Calculated properties

With r²SCAN, we obtain for SrTa4O11 (P6322) a κph,a (300 K, r2SCAN BTE) of 1.83 W/(m·K), a κL along b at 300 K (r2SCAN, phonon BTE) of 1.83 W/(m·K), a lattice thermal conductivity κL in the c direction at 300 K from the phonon BTE with the r2SCAN functional of 3.43 W/(m·K), a r2SCAN BTE mean free path Λ50 at 50% thermal conductivity accumulation at 300 K of 12.8 nm, a r2SCAN-BTE orientationally averaged lattice thermal conductivity at 300 K in the isotopically pure limit of 2.40 W/(m·K) and a Γ_4ph/Γ_total of heat-carrying phonons at 300 K (r2SCAN, BTE) of 18.9 %.